{"compound": "BiSbS3", "space_group": "Pnma", "method": "HSE06", "computed direct band gap [eV]": 1.86}
{"compound": "luzonite-type In₀.₂₅Ga₀.₇₅N", "method": "HSE06", "electron Fermi-surface complexity factor calculated with the HSE06 hybrid functional": 1, "HSE06 conduction-band effective mass in the light-mass direction [m₀]": 0.17, "effective mass m* of electrons along the axis of largest mass from the HSE06 hybrid functional [m₀]": 0.17, "minimum vertical separation between the two lowest conduction bands near the CBM (HSE06) [eV]": 2.13, "assured Nv*K* for electrons (HSE06)": 1, "assured conduction-band density of states effective mass at the HSE06 level [m₀]": 0.16}